Simulation summary

WO2(OH)-NHWO2OH dissolved in water, pre-attack state, target bond denoted by the dash by ωB97M-V/SMD//B3LYP-D4 => Wiberg index of the scissile W–N bond to the leaving group 0.86, intrinsic atomic orbital (IAO) charge on the W center 2.09 e, IAO atomic charge on the departing N atom -1.01 e, E_HOMO -10.733 eV, LUMO energy level (E_LUMO, potentially a diffuse state) -0.063 eV